DFT results

formula  symmetry  case  theory  remark  result
hydroxylated monoclinic ZrO2 (-111) surface with a bridging OH density of 4.5 nm⁻²  -  reaction O-[C3H9Si]* + Hf(NMe2)4 → O-Hf(NMe2)3* + [C3H9Si]NMe2 (Hf(NMe2)4 = tetrakis(dimethylamido)hafnium) at a full inhibitor layer of (dimethylamino)trimethylsilane (bound by SiMe3(NMe2) + H* → SiC3H9* + C2H7N; 3.0 per nm²), 1.33 nm² cell  r2SCAN+rVV10  not checked against measurements; from a constrained structure, not a true saddle  energy of the transition state with respect to the separated reactants 3.45 eV; energy barrier with respect to the adsorbed state 4.14 eV
EtOH adsorbed on dried amorphous SiO2, with strained, exposed Si and 1.4 free OH per nm²  -  coverage 0.69 per nm², intact  ωB97M-V//r2SCAN+rVV10  the same calculation in r2SCAN+rVV10 missed its lab check; one small patch, and a learned potential made the glass; the surface is metastable, as it has a lower form  binding energy to the surface (negative if bound) -1.46 eV
Gd substituting for Hf at the 180° domain wall on (100) in ferroelectric orthorhombic (Pca2_1) HfO2  -  with the tetragonal pattern kept and the polar layers in register, charge -1, defect at (0.5, 0, 0.5) of the non-polar parent's cell, one defect per 51 Å² of wall  PBEsol on r2SCAN+rVV10 geometries  not checked against measurements; uncorrected for its images' field, which can attract the wall  abs(E_domain 1 − E_domain 2) of the defect 0.000 eV
the gas-phase reaction Cr(C6H6)(CO)3 → Cr(CO)3 + C6H6  -  -  a collision-limit estimate on ωB97M-V//PBE0-D3(BJ)  not checked against measurements; unsure, as CCSD(T) disagrees; a ground state's spin is unsure  log10(k∞,max/s⁻¹) at 200 °C -7.7; log10(k∞,max/s⁻¹) at 300 °C -2.6; log10(k∞,max/s⁻¹) at 400 °C 0.9
clean Co(0001) surface  -  surface Co atom (bonded to 9 Co, and to 2 C of the adsorbate; 0.1 Å above the adsorbate-free surface's top heavy atom; one of 2 alike) beside intact adsorbed pyrrole, coverage 1.19 per nm²  r2SCAN+rVV10  -  d_min(Co–Co) 2.42 Å; maximum bond distance r_max(Co–Co) 2.61 Å; cobalt–carbon bond distance to the adsorbate 2.08 Å
non-crystalline In–Ga–Zn oxide with [In]:[Ga]:[Zn] = 2:2:1  -  O atom (bonded to 2 In and 1 Ga; 2.56 Å from the defect) at interstitial H (charge -1; as H on metal; nearest metals In at 1.8 Å, Ga at 1.9 Å, Zn at 3.3 Å, In at 3.4 Å and In at 3.4 Å)  LAK on r2SCAN geometries  such values missed their lab check; a learned potential made the glass; usually not the lowest form at this charge; includes a lasting rearrangement of the glass  ¹⁷O quadrupole coupling C_Q (eQV_zz/h) 4.93 MHz
ZnEt2 adsorbed on Si0.5Ge0.5(100), with OH on each dimer's Si and H on its Ge, on alternate sides of the row  -  coverage 0.82 per nm², intact  RPBE-D3//r2SCAN+rVV10  not checked against measurements; one random arrangement of the alloy; at best metastable, as a reacted form is lower in r2SCAN+rVV10  binding energy to the surface (negative if bound) -0.73 eV
4H-silicon carbide  -  C vacancy defect complexed with a substitutional F impurity at the C site, 4H polytype, charge 0, spin 1/2, on the quasi-cubic site of C and the quasi-cubic site of C, about C1 symmetry, nucleus: Si with 4 C at 1.88 to 1.92 Å, 3.11 Å from the atom with the most spin  r2SCAN on HSE06 geometries  the isotropic part lacks core polarization  Si-29 contact hyperfine constant -59.8 MHz; silicon-29 dipolar hyperfine coupling constant (A∥ − A_iso)/2 -1.56 MHz
CHOH* → HCO* + H* on the Al-terminated θ-CuAl2(001) surface  -  -  optB88-vdW//rev-vdW-DF2  the same calculation in rev-vdW-DF2 missed its lab check  energy barrier for the surface reaction from the adsorbed initial state 0.78 eV
SiO2 on Si0.75Ge0.25(110) strained to Si  -  Si dangling bond (backed by three Si, a centre of the Pb family) near the interface, 0.7 Å into the Si0.75Ge0.25 from interface 2, total charge +1, reaction: Si-H → bare Si + H in a nearby bond  r2SCAN  one path at one site in one model; an end point may not be fully relaxed; the same calculation in HSE06 missed its lab check  Ea,rev 0.62 eV
gas-phase dissociation Nb(NtBu)H⁺ → Nb(NtBu) + H⁺  -  -  ωB97M-V//ωB97X-D3(BJ)  not checked against measurements  dissociation energy (T = 0 K) 9.83 eV
the reaction Ni(CH2CHCH2)(Cp)* → Ni(Cp)* + CH2CHCH2* on δ-Ni2Si(100)  -  -  non-spin-polarized r2SCAN+rVV10//rev-vdW-DF2  the same calculation in rev-vdW-DF2 missed its lab check; these minima needn't be the lowest  forward barrier height from the neighboring reactant-side minimum to the saddle point 0.217 eV; reverse Ea from the product-side minimum next to the TS 0.541 eV
Rh(CH2CHCH2)(CO)2* on Al/Rh-terminated RhAl(110)  -  -  r2SCAN+rVV10//rev-vdW-DF2  the same calculation in rev-vdW-DF2 missed its lab check  ΔE_ads (negative for stable adsorption) -3.33 eV; formation energy referenced to solid Rh and gas-phase CH4, H2O and H2 5.29 eV
amorphous MoO3 with 4.1 OH per nm² (a model of molybdenum's native oxide)  -  reaction [C2H3O2]* + HfCl4 → Cl* + [C2H3O2]HfCl3* at a full inhibitor layer of acetic acid (bound by AcOH + OH* → C2H3O2* + H2O; 4.1 per nm²), 1.46 nm² cell, gas at 10 Pa  transition-state theory on HSE06-D3(BJ)//r2SCAN+rVV10  not checked against measurements; a lower path may exist; a structure isn't fully relaxed; a surface atom is drawn up, over an unknown barrier; from a constrained structure, not a true saddle; in the adsorbed product the ligand only bridges to the surface; one patch of a glass that a learned potential made; other bonds change too; the reference layer relaxed to a lower form; with estimated vibrations  log10 of the reverse rate constant in s⁻¹ at 250 °C 7.6
the aqueous cleavage of the Ge-Ge bond of GeH2F-GeH3 (a cluster model of germanium) by HF  -  3 further explicit waters, etchant at 1 mol/L, associative path  ωB97M-V/SMD//B3LYP-D4  this method missed its lab check; in ωB97M-V/SMD it lies below a neighboring minimum, so is no barrier from that side  ΔG_TS1 vs. isolated reactants (Ge–F bond making plus 2 H transfers, T = 25 °C) 42.4 kJ mol⁻¹
bare cubic TaN(100), distorted  -  reaction MoO2Cl2 → MoOCl2* + O*, 1.54 nm² cell  r2SCAN+rVV10  its electronic state is in doubt; other bonds change too; the ideal slab's distortion is peculiar to this cell; the saddle may be that of another motion  Bader atomic charge of the Mo atom taking part in the reaction, at the transition state 1.08 e; Bader atomic charge of the O atom taking part in the reaction, at the transition state -0.98 e
gas-phase reaction SnMe3(OEt) → SnMe2(OEt) + Me  -  -  PBE0-D3(BJ)  -  d_reactant(Sn-C), leaving ligand 2.142 Å; total Wiberg-Mayer bond order to the dissociating ligand 0.85; compliance-based force constant of the bond that breaks 213 N/m; Bader fragment charge of the leaving ligand before dissociation -0.38 e; non-ZPE-corrected dissociation energy to fragments in their unrelaxed geometries 327 kJ mol⁻¹
Si(100)-(2×1), with one H on each dimer atom  -  Cl atom (bonded to Ta; Cl-Ta 2.25 Å) of intact adsorbed TaCl5, coverage 0.85 per nm²  PBEsol ΔSCF on r2SCAN+rVV10 geometries  its lab check passed, but had no case like this  Cl 2p3/2 XPS binding energy referred to the vacuum level of the surface before adsorption and calibrated to a single measured peak 204.49 eV
amorphous InGaZnO4 (cooled at 3 K/ps)  -  O atom (bonded to 1 In, 1 Ga and 2 Zn; 2.96 Å from the defect) at an O vacancy holding two H (charge 0; as two H on metals; the missing O was bonded to 2 In, 1 Ga and 1 Zn; nearest metals Ga at 1.7 Å, Zn at 2.0 Å, In at 2.2 Å, In at 2.6 Å and Zn at 3.3 Å)  r2SCAN  such values missed their lab check; a learned potential made the glass  ¹⁷O quadrupole coupling C_Q (eQV_zz/h) -3.87 MHz; asymmetry parameter η of the electric field gradient tensor 0.44
amorphous In-Ga-Zn oxide (In:Ga:Zn = 1:1:4)  -  O atom (bonded to 1 In, 1 Ga and 2 Zn; 3.28 Å from the defect) at an O vacancy (charge 0; the missing O was bonded to 1 In, 1 Ga and 1 Zn; nearest metals Ga at 1.4 Å, Zn at 1.5 Å, In at 2.8 Å, Ga at 3.3 Å and Zn at 3.5 Å)  r2SCAN  not checked against measurements; a learned potential made the glass; with the core hole its sign may differ  O 1s XPS binding energy shift (initial-state approximation) referenced to the mean of all O sites in the defect-free film 0.35 eV; initial-state contribution to the O 1s binding energy shift, referenced to the same atom with no defect present -0.03 eV
GaF3 (bulk)  R-3c  etch reaction GaF3(s) + HI(g) → GaF2I(g) + HF(g)  RPBE//r2SCAN+rVV10  only r2SCAN+rVV10 has a lab check's verdict  overall ΔE per removed atom 0.50 eV
C  Fd-3m  Re on C's site, charge -1, no free-carrier scattering  PBEsol (partly with r2SCAN force constants) + T-matrix and Boltzmann transport  the same calculation in r2SCAN missed its lab check on dopants that give free carriers; rough, as it's largely extrapolated to long waves; from a small supercell, whose images affect the defect strongly  phonon thermal conductivity at 300 K and a defect density of 1 × 10²¹ cm⁻³ 85.9 W m-1 K-1
fluorinated alpha-Al2O3(0001), 10.2 F/nm²  -  reaction Al* + 3 F* + 2 HCl(g) → Al vacancy + AlFCl2(g) + 2 HF(g) at a top Al atom (originally bonded to 3 F and 3 O), in a rebuilt form of the surface, 1.37 nm² cell  RPBE//r2SCAN+rVV10  r2SCAN+rVV10 missed its lab check on which materials etch; the starting site has a lower form; the surface has many rebuilt forms, and lower ones may exist  overall ΔE per removed atom 3.25 eV
2-atom molybdenum nucleus on the clean GaN(10-10) surface  -  lowest form found, unreacted with the surface  PBEsol  the same calculation in r2SCAN+rVV10 missed its lab check  energy gain per atom on clustering of isolated adatoms (positive if clustering is favourable) 1.21 eV; energy required to detach a single atom from the cluster onto the bare surface as an isolated adatom 2.42 eV; formation energy per atom relative to the bulk metal 2.57 eV; E_bind per atom, free-atom reference (positive = stable) 4.55 eV